{"compound": "In-doped wurtzite Al0.83Sc0.17N with In on 12.5% of cation sites", "system": "stress-free, one quasi-random Al34Sc8In6N48 cell, single domain", "method": "r2SCAN", "remark": "the same calculation in r2SCAN+rVV10 missed its lab check", "piezoelectric tensor component d33 [pm/V]": 9.4, "piezoelectric tensor component d31 [pm/V]": -3.8, "piezoelectric tensor component d15 [pm/V]": -3.2, "thin-film piezoelectric coefficient d33,f along c, substrate-clamped [pm/V]": 6.16}
{"compound": "Pb segregated at the Σ5 (310)[001] symmetric tilt grain boundary in fcc Cu", "system": "one solute atom per 0.81 nm²", "method": "r2SCAN", "remark": "not checked against measurements", "surface binding energy of the solute relative to a substitutional site in bulk Cu, negative for binding, for the site inherited from the cleaved boundary [eV]": -2.40}
{"compound": "amorphous Zr2Al2O7", "system": "reaction Al-O + H2O → Al-OH + H-O of one molecule with one Al-O bond, at one 1.81 Å bond picked for a low transition state, with the attacked Al bonded to 5 O, and the leaving O to 1 Al and 2 Zr at angles of 101° and 125° to the bond", "method": "r2SCAN+rVV10", "remark": "this method missed its lab check on reaction energies; a learned potential made the glass; other bonds change too; the search is unsure in glasses with a metal; the attacked bond doesn't fully break", "reaction free energy ΔG (T = 25 °C, p = 1 bar for each gas) [eV]": 0.43, "reaction free energy ΔG (T = 400 °C, p = 1 bar for each gas) [eV]": 1.09, "reaction free energy ΔG (T = 900 °C, p = 1 bar for each gas) [eV]": 1.94}
{"compound": "reaction Ir(Me-amd)* + H* → Ir* + HMe-amd* on Ir(111)", "system": "HMe-amd: N,N'-dimethylacetamidine, Me-amd: N,N'-dimethylacetamidinate", "method": "RPBE//rev-vdW-DF2", "remark": "the saddle is only one stage's, and another may be higher; DFT didn't follow the whole path", "ΔE‡ from the separately adsorbed reactants [eV]": 1.90}
{"compound": "β-trisilicon tetranitride", "system": "Mg dopant on a Si site (Mg_Si), charge 0, spin 1, about Cs symmetry, nucleus: Mg with 4 N at 1.91 to 2.02 Å, part of the defect, 1.98 Å from the atom with the most spin", "method": "PBEsol on HSE06 geometries", "atomic spin population (Voronoi partitioning) [electrons]": -0.001}
{"compound": "bare W(110)", "system": "reaction Hf(NMe2)4 → C8H23HfN4* + H* (by C-H scission; Hf(NMe2)4 = tetrakis(dimethylamido)hafnium) at a full inhibitor layer of 1,2-ethanedithiol (bound by ethanedithiol → C2H4* + 2 S* + H2; 2.0 per nm²), 1.48 nm² cell", "method": "r2SCAN+rVV10", "remark": "not checked against measurements; the inhibitors move aside, over an unknown barrier", "saddle-point energy relative to the isolated reactants [eV]": -0.70, "transition-state energy relative to the adsorbed state [eV]": 0.39, "transition-state energy difference between the inhibited and uninhibited surfaces (inhibited − uninhibited, each at its best site) [eV]": 2.92, "ΔEr for forming the adsorbed products from the non-interacting reactants [eV]": -1.31}
{"compound": "amorphous In-Ga-Zn-O (In:Ga:Zn = 2:1:1)", "system": "Zn atom (neighbours O at 1.87, 1.93, 1.96 and 1.99 Å; nearest metal In at 3.05 Å; 3.72 Å from the defect) at interstitial H (charge 0; as H on metal; nearest metals Zn at 1.7 Å, In at 2.1 Å, Zn at 2.6 Å, In at 2.8 Å and In at 3.0 Å)", "method": "HSE06 on r2SCAN geometries", "remark": "a learned potential made the glass; the structure isn't a minimum in HSE06; the isotropic part lacks core polarization; this form is never the stable one in HSE06", "isotropic part of the ⁶⁷Zn hyperfine interaction [MHz]": -6.6, "⁶⁷Zn HFC tensor principal value of least magnitude [MHz]": -5.1, "⁶⁷Zn hyperfine principal value (intermediate in magnitude) [MHz]": -6.8, "largest-magnitude ⁶⁷Zn A-tensor principal component [MHz]": -7.8}
{"compound": "gas-phase reaction BH2(NHMe) → BH3 + HN=CH2", "method": "transition-state theory on PBE0-D3(BJ)", "remark": "not checked against measurements; the saddle lies below the separated products", "base-10 logarithm of the high-pressure limiting rate constant (in s⁻¹) at 200 °C": -13.6, "base-10 logarithm of the high-pressure limiting rate constant (in s⁻¹) at 300 °C": -8.3, "base-10 logarithm of the high-pressure limiting rate constant (in s⁻¹) at 400 °C": -5.1}
{"compound": "unsupported (112) nanosheet comprising 8 cationic layers of t-ZrO2 (P42/nmc)", "system": "indexed on a 3.6 × 3.6 × 5.2 Å cell, with 3 × (O added as a peroxide) on each face per 37 Å² cell", "method": "one-shot HSE06 on r2SCAN+rVV10 orbitals and geometries", "remark": "not checked against measurements", "E_surf (mean of both faces, relative to the crystal and free O2 at 0 K) [J m-2]": 2.2, "energy above the monoclinic bulk (space group P21/c), with O2 referenced to the free molecule at 0 K [meV per cation]": 722.5, "parent-crystal ΔE vs. bulk monoclinic (P21/c) [meV per cation]": 96.6, "E_ads per O bound as peroxide (vs. bare film + O2, negative if favorable) [eV]": 0.434, "ionisation energy change ΔIE from the bare film (bulk band-edge reference, two-face average) [eV]": 2.46}
{"compound": "bare Ru(0001) surface", "system": "reaction Hf(NMe2)4 → C8H23HfN4* + H* (by C-H scission; Hf(NMe2)4 = tetrakis(dimethylamido)hafnium) at a full inhibitor layer of butylphosphonic acid (bound by BuPO3H2 → PC4H10O3* + ½ H2; 5.7 per nm²), less one molecule per cell,, 1.57 nm² cell", "method": "rev-vdW-DF2//r2SCAN+rVV10", "remark": "not checked against measurements; from a constrained structure, not a true saddle; the reference layer relaxed to a lower form", "saddle-point energy relative to the isolated reactants [eV]": 4.12, "transition-state energy relative to the adsorbed state [eV]": 4.67, "transition-state energy difference between the inhibited and uninhibited surfaces (inhibited − uninhibited, each at its best site) [eV]": 6.96}
{"compound": "parallel bilayer of CdI2-type CaCl2 on InSe in AbbA CaB stacking", "system": "sites lettered from the bottom, anions in capitals, strained to a common lattice", "method": "optB86b-vdW", "remark": "not checked against measurements", "vacuum-aligned VBM (upper-side vacuum) [eV]": -6.054, "conduction-band minimum (CBM) measured from the upper-surface vacuum level [eV]": -4.517}
{"compound": "SnF4(001)", "system": "ligand transfer F* + BCl3 → Cl* + BFCl2, which hands Cl to a top Sn atom (originally bonded to 6 F), 1.65 nm² cell", "method": "r2SCAN+rVV10", "QTAIM charge of the reacting Sn atom in the transition state [e]": 2.84, "QTAIM charge of the reacting F atom in the transition state [e]": -0.75, "QTAIM charge of the reacting B atom in the transition state [e]": 2.15, "QTAIM charge of the reacting Cl atom in the transition state [e]": -0.65}